Simulation summary

Q: What does r2SCAN meta-GGA give for a Cl atom occupying an O lattice site (site 3 of 5) in orthorhombic Pb2ScTaO6 (space group Pmm2) (8.33% Cl) (remark: doubtful)?
A: The total spin moment per cell is 0.000 μB and the maximum site-projected spin moment is 0.000 μB.

Task: estimate the GGA-PBEsol result for a Bi atom occupying a S lattice site (site 4 of 4) in wurtz-kesterite Ag2ZnSiS4 (1 in 16).
Answer: total spin moment per cell 1 μB and maximum site-projected spin moment 0.204 μB

Task: estimate the r²SCAN+D3(BJ)-ATM result for a neutral Ge monovacancy (site 2 of 2) in rhombohedral ordered TiPtGe0.5Si0.5 (space group R3m) (48-atom cell) (remark: doubtful).
Answer: total spin moment per cell 0.222 μB and maximum site-projected spin moment 0.076 μB

Task: estimate the r2SCAN meta-GGA result for an O atom occupying a F lattice site in trigonal RbScHgF6 (space group P312) (2.78% O).
Answer: total spin moment per cell 1 μB and maximum site-projected spin moment 0.883 μB

Task: estimate the GGA-PBEsol result for Bi substituting for Te (site 6 of 6) in MgCdTe2 (space group Pmm2) (8.33% Bi) (remark: doubtful).
Answer: total spin moment per cell 0.333 μB and maximum site-projected spin moment 0.093 μB

Task: estimate the rVV10 result for an O atom occupying a Cl lattice site (site 2 of 2) in rhombohedral Cu2SnCl6 (space group R3) (1 in 24).
Answer: total spin moment per cell 0.997 μB and maximum site-projected spin moment 0.373 μB

Q: What does DFT-LDA give for P substituting for O (site 1 of 2) in CaCu2O4 (space group Pmna) (1 in 16)?
A: The total spin moment per cell is 1 μB and the maximum site-projected spin moment is 0.439 μB.

Q: What does GGA-PBEsol give for a Cu atom occupying a Cd lattice site in tetragonal Cs3CdH5 (space group I4/mcm) (1 in 4) (remark: doubtful: the moment doesn't fit the electron count, so bands are partly filled on this k-mesh)?
A: The total spin moment per cell is 0.889 μB and the maximum site-projected spin moment is 0.280 μB.

Task: estimate the r2SCAN meta-GGA result for a Ge atom occupying a Mo lattice site (site 2 of 2) in β′-MoO3 (space group P2_1/c) (1 in 8).
Answer: total spin moment per cell 2 μB and maximum site-projected spin moment 0.775 μB

Task: estimate the HSE06 hybrid DFT result for a Ru atom occupying a Sb lattice site in a sheet of AgSbGa2S5 (1 in 4) (remark: doubtful).
Answer: total spin moment per cell 0.000 μB and maximum site-projected spin moment 0.000 μB

Q: What does PBEsol+SOC give for Cd substituting for In (site 2 of 2) in NaScIn2Cl6 (space group R3) (1 in 8)?
A: The total spin moment per cell is 0.997 μB, the maximum site-projected spin moment is 0.344 μB and the maximum absolute site-resolved orbital moment m_orb is 0.000 μB.

Q: What does GGA-PBEsol give for Br substituting for Ru in Ba2LaRuO6 (space group P-1) (1 in 4) (remark: not the ground state)?
A: The total spin moment per cell is 9 μB and the maximum site-projected spin moment is 1.663 μB.

Q: What does WC give for neutral antisite Zr on the Bi sublattice (site 2 of 2) in rhombohedral CaBi2ZrO6 (space group R3) (30-atom cell)?
A: The total spin moment per cell is 1 μB.

Task: estimate the r2SCAN meta-GGA result for a S atom occupying a F lattice site (6-fold site) in tetragonal Rb3NiF7 (space group P4/mbm) (1 in 28).
Answer: total spin moment per cell 1 μB

Task: estimate the rVV10 result for Mo substituting for Si in CuSiO3 (space group Pmma) (1 in 8) (remark: not the ground state).
Answer: total spin moment per cell 6 μB and maximum site-projected spin moment 0.631 μB

Q: What does HSE12s give for Mn substituting for Re in ReAgF6 (space group R-3) (1 in 4)?
A: The total spin moment per cell is 8 μB and the maximum site-projected spin moment is 2.809 μB.

Q: What does HLE17 give for a Ga atom occupying a Mn lattice site in monoclinic MnCrF5 (space group C2/c) (1 in 4)?
A: The total spin moment per cell is 27.98 μB and the maximum site-projected spin moment is 4.697 μB.

Task: estimate the r²SCAN+rVV10 result for neutral interstitial Cl in tetragonal Cs3MnCl5 (space group I4/mcm) (36-atom cell).
Answer: total spin moment per cell 19 μB and maximum site-projected spin moment 4.375 μB

Task: estimate the MGGAC result for a neutral Ni monovacancy in rhombohedral HNiOF (space group R3m) (28-atom cell).
Answer: total spin moment per cell 10 μB and maximum site-projected spin moment 1.600 μB

Q: What does r²SCAN+D3(BJ)-ATM give for a P atom occupying an O lattice site (next to 4 Y) in rhombohedral Y6MoO12 (space group R-3) (1 in 36)?
A: The total spin moment per cell is 1 μB and the maximum site-projected spin moment is 0.582 μB.

Q: What does r²SCAN+D3(BJ) give for C substituting for In (site 2 of 2) in In2Te5 (space group P1) (1 in 8) (remark: doubtful)?
A: The total spin moment per cell is 0.333 μB and the maximum site-projected spin moment is 0.049 μB.

Q: What does r2SCAN meta-GGA give for a Ge atom occupying an In lattice site (site 4 of 4) in rhombohedral CdIn4P4S (space group R3m) (1 in 16) (remark: doubtful: the moment doesn't fit the electron count, so bands are partly filled on this k-mesh)?
A: The total spin moment per cell is 0.691 μB and the maximum site-projected spin moment is 0.098 μB.

Task: estimate the r2SCAN meta-GGA result for a Sb atom occupying a Zn lattice site in monoclinic Zn2Ti3O8 (space group C2/m) (1 in 4) (remark: doubtful: two programs disagree under PBEsol).
Answer: total spin moment per cell 1 μB and maximum site-projected spin moment 0.350 μB

Task: estimate the rVV10 result for an I atom occupying a Te lattice site (next to 2 Hf and 1 Zr) in monoclinic ordered Hf0.75Zr0.25S1.25Te0.75 (space group Pm) (1 in 6) (remark: doubtful).
Answer: total spin moment per cell 0.178 μB and maximum site-projected spin moment 0.035 μB